Computed values

GW (G₀W₀@r2SCAN) gives antifluorite potassium hexachlororhenate (+3% uniaxial strain along [001], other dimensions held) (remark: not the ground state) a calculated band gap of 3.81 eV. HSE06 predicts that AuK2I3Br2 (P-1) has a calculated band gap of 0.70 eV. HSE06 predicts that Cd2La3YO8 (Amm2) has a calculated band gap of 2.04 eV. LDA gives Nb2VPt (P42/mmc) (no spin) a calculated band gap of 0.00 eV.